{"formula": "gas-phase protonolysis TS for WH₂(O)Cl₂ + H₂ → WH₃(O)Cl + HCl", "case": "singlet reaction channel", "xc": "ωB97X-V", "r(W–Cl) for the bond being broken [Å]": 2.63, "bond order (Mayer) of the W–Cl bond undergoing cleavage": 0.50, "breaking H–H bond length [Å]": 1.12, "Mayer BO (H-H, breaking)": 0.27, "W···H separation in the nascent bond [Å]": 1.79, "Mayer bond order (MBO) of the W–H bond being formed": 0.62}
{"formula": "transition state of the gas-phase protolysis WO2Cl2 + (CH3)3CNH2 → WO2((CH3)3CNH)Cl + HCl", "case": "singlet reaction channel", "xc": "ωB97X-D3(BJ)", "r(W–Cl) for the bond being broken [Å]": 3.09, "bond order (Mayer) of the W–Cl bond undergoing cleavage": 0.25, "r(H–N) for the bond being broken [Å]": 1.49, "bond order (Mayer) of the H–N bond undergoing cleavage": 0.22, "W···N separation in the nascent bond [Å]": 2.02, "Mayer bond order (MBO) of the W–N bond being formed": 0.87}